r²SCAN+rVV10 predicts that C10H20N2O6 (space group P21/c) has an electrons per atom (filled shells, C 2p) of 2.6, a band centre from the valence band top (filled shells, C 2p) of -5.62 eV, an electrons per atom (filled shells, H 1s) of 0.7, a band centre from the valence band top (filled shells, H 1s) of -5.77 eV, an electrons per atom (filled shells, O 2p) of 4.7 and a band centre from the valence band top (filled shells, O 2p) of -3.22 eV. r²SCAN+rVV10 predicts that Cs3SnGe2Br9 (space group P-3m1) has a field gradient Vzz (Sn) of -0.165 ×10²¹ V/m², a field gradient's asymmetry (Sn) of 0.00, a field gradient Vzz (Ge) of -0.038 ×10²¹ V/m², a field gradient's asymmetry (Ge) of 0.00, a quadrupole coupling size (Ge) of 0.180 MHz and a highest NQR line (Ge) of 0.030 MHz. r²SCAN gives Rh4Sn3P (space group Pm) an interband ε2 (0.5 eV) of 25, an interband ε2 (0.75 eV) of 16, an interband ε2 (1 eV) of 21, an interband ε2 (1.25 eV) of 24, an interband ε2 (1.5 eV) of 19 and an interband ε2 (2 eV) of 20. r²SCAN predicts that SrY2Ir2 (space group I4/mmm) has a field gradient Vzz (Sr) of 4.16 ×10²¹ V/m², a field gradient's asymmetry (Sr) of 0.00, a quadrupole coupling size (Sr) of 30.7 MHz, a highest NQR line (Sr) of 5.11 MHz, a field gradient Vzz (Y) of 2.51 ×10²¹ V/m² and a field gradient's asymmetry (Y) of 0.00. r²SCAN gives NiCu5Au6 (space group Immm) a colour CIELAB (L*) of 84, a colour CIELAB (a*) of 1, a colour CIELAB (b*) of 9 and a colour CIELAB (C*) of 9. r²SCAN gives NbVPd2 (space group P4/mmm) a largest spin moment within a sphere of 1.72 μB. r²SCAN+rVV10 predicts that Cs3Pu3SnS8 (space group R-3m) has a magnetic moment of 0.97 μB per atom. r²SCAN gives Hf2ZrTiN (space group P4/mmm) a states at Fermi level with spin-orbit coupling of 0.96 per eV per atom and a cohesive energy with spin-orbit coupling of 6.17 eV/atom. r²SCAN predicts that Li2PbTeO6 (space group Pnn2) has an electron density of states mass of 0.45 m_e, an effective density of conduction states at 300 K of 7.7e+18 per cm³, a distance to the next conduction band of 1.41 eV, a hole mass of 3.9 m_e, a hole density of states mass of 6.6 m_e and an effective density of valence states at 300 K of 4.2e+20 per cm³. r²SCAN+U gives Li2Mn2OF6 (space group P-1) a magnetisation of 0.79 T. r²SCAN+rVV10 predicts that GdMnBr (space group P-3m1) has a formation energy of -0.97 eV per atom. r²SCAN gives Sc4AuGa12 (space group Im-3m) an elastic constant (C11) of 150 GPa, an elastic constant (C12) of 60.9 GPa and an elastic constant (C44) of 45.1 GPa. r²SCAN+U predicts that NiNb2O6 (space group Pbcn) has an electrons per atom (filled shells, Ni 3d) of 8.2, a band centre from the valence band top (filled shells, Ni 3d) of -2.31 eV, an electrons per atom (filled shells, Nb 4d) of 2.5, a band centre from the valence band top (filled shells, Nb 4d) of -3.89 eV, an electrons per atom (filled shells, O 2p) of 4.9 and a band centre from the valence band top (filled shells, O 2p) of -2.72 eV. r²SCAN predicts that VWAl (space group Cmcm) has a mean Bader basin volume (V) of 10.8 Å³, a mean Bader basin volume (W) of 21.4 Å³ and a mean Bader basin volume (Al) of 11.3 Å³. r²SCAN gives Pd5InAl (space group P4/mmm) a volume of 16.1 Å³ per atom. r²SCAN+rVV10 shifted to the HSE06 gap predicts that Tl4ZrS4 (space group P-1) has a calculated onset above band gap of 0.23 eV, an onset of direct absorption at 10 per μm of 2.59 eV, a direct absorption at 589 nm of 0.00 per μm and an efficiency of an ideal solar cell 0.5 μm thick by direct absorption of 15.1 %.